Calculated properties

intermetallic Cu6ZnGa in P-6m2, H(i)[0], 24-atom cell / LDA / DOS within ~0.4 eV of EF: 0.279 states/eV per atom